PBEsol gives randomly distributed substitutional Al on Ru sites in ruthenium monoaluminide (space group Pm-3m) (11.8 per 100 lattice sites, or 24% of the Ru sites) a typical Ru–Ru nearest-neighbor distance of 3.00 angstrom, a typical shortest Ru–Al distance for each Ru atom of 2.50 angstrom and a typical Al–Al nearest-neighbor distance of 2.66 angstrom.